Simulation summary

- alpha-Co2P2O7, v_{O}^0: r2SCAN+U M_tot(with vacancy) − M_tot(pristine) 0.00 μB